Computed values

At the HSE level, the C(i)-B(C) associate in 4H-silicon carbide (space group P63mc) shows a complex binding energy (B(C)′ + C(i)^{×} ⇌ (B(C)-C(i))′, energy released on pairing) of 0.80 eV.
At the r²SCAN+rVV10 level, a self-trapped hole in MgHg3Te4 (space group P-43m) (remark: no self-trapped carrier was found) shows a polaron binding energy of 0.00 eV.
At the r²SCAN level, the (10-11) facet of Nb6Zn7 intermetallic (space group R-3m) (Nb-terminated, with 2 Zn beneath) shows a WF of 4.25 eV.
According to r²SCAN with HSE06 band edges, the point defect Mo(Ti) in ordered PbZr0.5Ti0.5O3 (space group R3m) has an unpaired electron number in the q = +2 state of 0.00, an unpaired electron number in the q = +1 state of 1, an unpaired electron number in the q = 0 state of 2 and an unpaired electron number in the q = -1 state of 3.